At the PBEsol level, Bi substituting for Te (next to 1 Ag, 1 Al and 2 Cd) in AgCd2AlTe4 (Pmm2) (1 in 16) (remark: doubtful) shows a density of states within about 0.4 eV of the Fermi level of 0.130 states/eV per atom.

At the PBEsol level, MoZrN2 (P-6, No. 174) (remark: doubtful) shows a density of states within about 0.4 eV of the Fermi level of 0.224 states/eV per atom.

According to r2SCAN, Ta2HfC3 (Immm, No. 71) has a density of states within about 0.4 eV of the Fermi level of 0.262 states/eV per atom.

At the LDA level, ZrHfSe3Te (P3m1, No. 156) shows a density of states within about 0.4 eV of the Fermi level of 0.203 states/eV per atom.

At the PBEsol level, NiAl (C2/m, No. 12) shows a density of states within about 0.4 eV of the Fermi level of 0.418 states/eV per atom.

According to PBEsol, a C atom occupying a N lattice site (C_N) (next to 4 Ga) in AlGa2N2As (P3m1, No. 156) (on 1 of 8 sublattice sites) has a density of states within about 0.4 eV of the Fermi level of 0.108 states/eV per atom.

At the LDA level, SnNbSe4 (P-3m1, No. 164) shows a density of states within about 0.4 eV of the Fermi level of 0.347 states/eV per atom.

At the PBE level, VMnO4 (Pmn21, No. 31) shows a density of states within about 0.4 eV of the Fermi level of 0.334 states/eV per atom, a spin polarisation near the Fermi level of 75.37 % and a largest spin moment on one atom of 2.471 μB.

According to revTPSS, In3NAs2 (P3m1, No. 156) has a density of states within about 0.4 eV of the Fermi level of 0.118 states/eV per atom.

According to PBEsol, a Sb atom occupying a Mo lattice site (Sb_Mo) in MoWN2 (Pmc21, No. 26) (on 1 of 8 sublattice sites) has a density of states within about 0.4 eV of the Fermi level of 0.386 states/eV per atom.

According to PBE, CaF2-type Ga2Pt (remark: doubtful) has a density of states within about 0.4 eV of the Fermi level of 0.348 states/eV per atom.

At the r2SCAN level, a neutral Cu vacancy in Ag3CuNi2Sn2 (Amm2) (32-atom cell) shows a density of states within about 0.4 eV of the Fermi level of 0.476 states/eV per atom.

At the PBEsol level, a neutral Hf vacancy (15-fold site) in Hf5Ga3 (P63/mcm) (32-atom cell) (remark: doubtful: the average over energy may be far from the value at the Fermi level itself, and can even change the other way) shows a density of states within about 0.4 eV of the Fermi level of 0.777 states/eV per atom.

At the r2SCAN level, Sn2Si2CGe3 (Pmm2, No. 25) shows a density of states within about 0.4 eV of the Fermi level of 0.088 states/eV per atom.

At the PBEsol level, Sn4SiGe5 (R3m, No. 160) shows a density of states within about 0.4 eV of the Fermi level of 0.140 states/eV per atom.

At the PBE level, a neutral Rh vacancy (V_Rh) (site 1 of 2) in PbRh6Ge (P-6m2, No. 187) (simulation box of 24 atoms) shows a density of states within about 0.4 eV of the Fermi level of 1.027 states/eV per atom.

At the revPBE level, Bi substituting for Si in B20 NiSi (P213) (25% Bi) shows a density of states within about 0.4 eV of the Fermi level of 0.499 states/eV per atom.

At the PBEsol level, Ta2TiHfSi8 (Cm, No. 8) shows a density of states within about 0.4 eV of the Fermi level of 0.404 states/eV per atom and an energy of mixing from TiTaSi4 and HfTaSi4 in the C2/m structure of 1.643 meV/atom.

At the optB88-vdW level, a vanadium atom occupying a Ta lattice site in WTaS4 (P-6m2, No. 187) (on 1 of 4 sublattice sites) shows a density of states within about 0.4 eV of the Fermi level of 0.334 states/eV per atom, a spin polarisation near the Fermi level of -2.96 %, a net spin moment of the cell of 1.15 μB and a largest spin moment on one atom of 0.781 μB.

According to r²SCAN+D3(BJ)-ATM, a neutral Sn-on-Si antisite (site 7 of 7) in SnSi7C6Ge2 (Pm) (32-atom cell) has a density of states within about 0.4 eV of the Fermi level of 0.094 states/eV per atom.

At the PBE level, a S atom occupying a Br lattice site (S_Br) in TiNaNBr (R3m, No. 160) (14.3% S doping) shows a density of states within about 0.4 eV of the Fermi level of 0.397 states/eV per atom, a spin polarisation near the Fermi level of 17.11 %, a net spin moment of the cell of 2.236 μB and a largest spin moment on one atom of 0.379 μB.

At the GFN1-xTB (tight binding) level, Si2CGe (Pmm2, No. 25) shows a density of states within about 0.4 eV of the Fermi level of 0.135 states/eV per atom.

According to PBEsol, hcp cadmium ((0001) biaxial strain, ε_∥ = +2%) (remark: doubtful) has a density of states within about 0.4 eV of the Fermi level of 0.330 states/eV per atom.

At the PBEsol level, a C atom occupying a N lattice site (C_N) (site 3 of 5) in Al3Ga3N5P (P3m1, No. 156) (on 1 of 15 sublattice sites) shows a density of states within about 0.4 eV of the Fermi level of 0.039 states/eV per atom.

At the rSCAN level, ZrTi2CN2 (P3m1, No. 156) shows a density of states within about 0.4 eV of the Fermi level of 0.346 states/eV per atom.

At the r²SCAN+rVV10 level, Al12NbTaTi2 (Pmmm, No. 47) shows a density of states within about 0.4 eV of the Fermi level of 0.289 states/eV per atom.

At the PBEsol level, rock-salt CdTe (Fm-3m) (remark: doubtful) shows a density of states within about 0.4 eV of the Fermi level of 0.374 states/eV per atom.

According to PBE, SrPd4Pt (Cmmm) has a density of states within about 0.4 eV of the Fermi level of 0.845 states/eV per atom and an energy of mixing from SrPt5 and SrPd5 in the P6/mmm structure of -16.26 meV/atom.

At the PBE+D3(BJ) level, a Br atom occupying a Se lattice site (Br_Se) in Nb2S3Se (P3m1, No. 156) (on 1 of 4 sublattice sites) shows a density of states within about 0.4 eV of the Fermi level of 0.597 states/eV per atom.

According to LDA, Nb2TaC3 (Immm, No. 71) (+2% biaxial strain in the (001) plane ({110} of the parent cubic lattice)) has a density of states within about 0.4 eV of the Fermi level of 0.353 states/eV per atom.

At the PBE level, a N atom occupying a C lattice site (N_C) (3-fold site) in NbSiC2 (R3m, No. 160) (on 1 of 14 sublattice sites) shows a density of states within about 0.4 eV of the Fermi level of 0.436 states/eV per atom.

At the rev-vdW-DF2 level, a neutral Se vacancy (V_Se) in WNbSe2Te2 (P-6m2, No. 187) (simulation box of 24 atoms) (remark: doubtful) shows a density of states within about 0.4 eV of the Fermi level of 0.328 states/eV per atom.